First-principles data

According to transition-state theory on PBE0-D3(BJ), the gas-phase reaction Ta(NtBu)(NMe2)3 + H2O → Ta(NtBu)(NMe2)2(OH) + HNMe2 (remark: not checked against measurements; the reactants first form a complex; the barrier from the reactants' complex may be much higher) has a log10 of the pseudo-first-order rate constant in s⁻¹ at 100 Pa of co-reactant and 200 °C of 3.1, a log10 of the pseudo-first-order rate constant in s⁻¹ at 100 Pa of co-reactant and 300 °C of 3.0 and a log10 of the pseudo-first-order rate constant in s⁻¹ at 100 Pa of co-reactant and 400 °C of 2.9.
According to transition-state theory on ωB97M(2)//PBE0-D3(BJ), the gas-phase reaction Ni(acac)2 + HF → NiF(acac) + Hacac (acac: acetylacetonato) (remark: not checked against measurements; the saddle lies below the separated products; a ground state's spin is unsure; the products need a change of spin; the barrier from the reactants' complex may be much higher) has a log10 of the pseudo-first-order rate constant in s⁻¹ at 100 Pa of co-reactant and 200 °C of -3.7, a log10 of the pseudo-first-order rate constant in s⁻¹ at 100 Pa of co-reactant and 300 °C of -2.5 and a log10 of the pseudo-first-order rate constant in s⁻¹ at 100 Pa of co-reactant and 400 °C of -1.6.
According to transition-state theory on PBE0-D3(BJ), the gas-phase reaction SiMe(NMe2)3 + HF → SiF(NMe2)3 + CH4 (remark: not checked against measurements; the barrier from the reactants' complex may be much higher) has a log10 of the pseudo-first-order rate constant in s⁻¹ at 100 Pa of co-reactant and 200 °C of -14.2, a log10 of the pseudo-first-order rate constant in s⁻¹ at 100 Pa of co-reactant and 300 °C of -11.4 and a log10 of the pseudo-first-order rate constant in s⁻¹ at 100 Pa of co-reactant and 400 °C of -9.4.
According to transition-state theory on ωB97M-V//PBE0-D3(BJ), the gas-phase reaction WOCl4 + NH3 → WOCl3(NH2) + HCl (remark: not checked against measurements; the barrier from the reactants' complex may be much higher) has a log10 of the pseudo-first-order rate constant in s⁻¹ at 100 Pa of co-reactant and 200 °C of -4.3, a log10 of the pseudo-first-order rate constant in s⁻¹ at 100 Pa of co-reactant and 300 °C of -3.0 and a log10 of the pseudo-first-order rate constant in s⁻¹ at 100 Pa of co-reactant and 400 °C of -2.1.
At the transition-state theory on PBE0-D3(BJ) level, the gas-phase reaction WF5 + SiH4 → WHF4 + SiH3F (remark: not checked against measurements) shows a log10 of the pseudo-first-order rate constant in s⁻¹ at 100 Pa of co-reactant and 200 °C of -1.7, a log10 of the pseudo-first-order rate constant in s⁻¹ at 100 Pa of co-reactant and 300 °C of -1.0 and a log10 of the pseudo-first-order rate constant in s⁻¹ at 100 Pa of co-reactant and 400 °C of -0.5.
At the transition-state theory on PBE0-D3(BJ) level, the gas-phase reaction In(OEt)3 + H2O → In(OH)(OEt)2 + EtOH (remark: not checked against measurements; the saddle lies below the separated products; the reactants first form a complex; the barrier from the reactants' complex may be much higher) shows a log10 of the pseudo-first-order rate constant in s⁻¹ at 100 Pa of co-reactant and 400 °C of 6.2.
According to transition-state theory on ωB97M-V//PBE0-D3(BJ), the gas-phase reaction Rh(acac)3 + H2O → Rh(OH)(acac)2 + Hacac (acac: acetylacetonato) (remark: not checked against measurements; the saddle lies below the separated products; a lower saddle may have been missed; the barrier from the reactants' complex may be much higher) has a log10 of the pseudo-first-order rate constant in s⁻¹ at 100 Pa of co-reactant and 200 °C of -8.3, a log10 of the pseudo-first-order rate constant in s⁻¹ at 100 Pa of co-reactant and 300 °C of -6.3 and a log10 of the pseudo-first-order rate constant in s⁻¹ at 100 Pa of co-reactant and 400 °C of -4.9.
According to transition-state theory on r²SCAN-D4//PBE0-D3(BJ), the gas-phase reaction Ga(tBu)3 + NH3 → Ga(tBu)2(NH2) + isobutane (remark: not checked against measurements; the barrier from the reactants' complex may be much higher) has a log10 of the pseudo-first-order rate constant in s⁻¹ at 100 Pa of co-reactant and 200 °C of -3.1, a log10 of the pseudo-first-order rate constant in s⁻¹ at 100 Pa of co-reactant and 300 °C of -2.1 and a log10 of the pseudo-first-order rate constant in s⁻¹ at 100 Pa of co-reactant and 400 °C of -1.4.
According to transition-state theory on ωB97M(2)//PBE0-D3(BJ), the gas-phase reaction Ge(OiPr)4 + NH3 → Ge(NH2)(OiPr)3 + iPrOH (remark: not checked against measurements; the barrier from the reactants' complex may be much higher) has a log10 of the pseudo-first-order rate constant in s⁻¹ at 100 Pa of co-reactant and 200 °C of -7.2, a log10 of the pseudo-first-order rate constant in s⁻¹ at 100 Pa of co-reactant and 300 °C of -5.6 and a log10 of the pseudo-first-order rate constant in s⁻¹ at 100 Pa of co-reactant and 400 °C of -4.5.
According to transition-state theory on r²SCAN-D4//PBE0-D3(BJ), the gas-phase reaction ScMe3 + NH3 → ScMe2(NH2) + CH4 (remark: not checked against measurements; the reactants first form a complex; the barrier from the reactants' complex may be much higher; at the collision or kT/h limit) has a log10 of the pseudo-first-order rate constant in s⁻¹ at 100 Pa of co-reactant and 400 °C of 6.9.
According to transition-state theory on CCSD(T)//PBE0-D3(BJ), the gas-phase reaction BiPh3 + HF → BiPh2F + C6H6 (remark: not checked against measurements; the barrier from the reactants' complex may be much higher) has a log10 of the pseudo-first-order rate constant in s⁻¹ at 100 Pa of co-reactant and 200 °C of -6.9, a log10 of the pseudo-first-order rate constant in s⁻¹ at 100 Pa of co-reactant and 300 °C of -5.2 and a log10 of the pseudo-first-order rate constant in s⁻¹ at 100 Pa of co-reactant and 400 °C of -4.1.
At the transition-state theory on CCSD(T)//PBE0-D3(BJ) level, the gas-phase reaction TeI2 + H2O → TeI(OH) + HI (remark: not checked against measurements; the barrier from the reactants' complex may be much higher) shows a log10 of the pseudo-first-order rate constant in s⁻¹ at 100 Pa of co-reactant and 200 °C of -14.4, a log10 of the pseudo-first-order rate constant in s⁻¹ at 100 Pa of co-reactant and 300 °C of -11.4 and a log10 of the pseudo-first-order rate constant in s⁻¹ at 100 Pa of co-reactant and 400 °C of -9.4.
At the transition-state theory on PBE0-D3(BJ) level, the gas-phase reaction MoOCl3 + NH3 → MoOCl2(NH2) + HCl (remark: not checked against measurements; the saddle lies below the separated products; the barrier from the reactants' complex may be much higher) shows a log10 of the pseudo-first-order rate constant in s⁻¹ at 100 Pa of co-reactant and 200 °C of -1.7, a log10 of the pseudo-first-order rate constant in s⁻¹ at 100 Pa of co-reactant and 300 °C of -0.9 and a log10 of the pseudo-first-order rate constant in s⁻¹ at 100 Pa of co-reactant and 400 °C of -0.3.
According to transition-state theory on PBE0-D3(BJ), the gas-phase reaction Ti(OEt)4 + HF → TiF(OEt)3 + EtOH (remark: not checked against measurements; the reactants first form a complex; the barrier from the reactants' complex may be much higher) has a log10 of the pseudo-first-order rate constant in s⁻¹ at 100 Pa of co-reactant and 200 °C of 4.8, a log10 of the pseudo-first-order rate constant in s⁻¹ at 100 Pa of co-reactant and 300 °C of 4.4 and a log10 of the pseudo-first-order rate constant in s⁻¹ at 100 Pa of co-reactant and 400 °C of 4.0.
According to transition-state theory on CCSD(T)//PBE0-D3(BJ), the gas-phase reaction Si(OEt)4 + H2O → Si(OH)(OEt)3 + EtOH (remark: not checked against measurements; the barrier from the reactants' complex may be much higher) has a log10 of the pseudo-first-order rate constant in s⁻¹ at 100 Pa of co-reactant and 200 °C of -8.7, a log10 of the pseudo-first-order rate constant in s⁻¹ at 100 Pa of co-reactant and 300 °C of -6.9 and a log10 of the pseudo-first-order rate constant in s⁻¹ at 100 Pa of co-reactant and 400 °C of -5.6.
At the transition-state theory on ωB97M-V//PBE0-D3(BJ) level, the gas-phase reaction TiI4 + H2S → TiI3(SH) + HI (remark: not checked against measurements; the barrier from the reactants' complex may be much higher) shows a log10 of the pseudo-first-order rate constant in s⁻¹ at 100 Pa of co-reactant and 200 °C of -6.8, a log10 of the pseudo-first-order rate constant in s⁻¹ at 100 Pa of co-reactant and 300 °C of -5.0 and a log10 of the pseudo-first-order rate constant in s⁻¹ at 100 Pa of co-reactant and 400 °C of -3.7.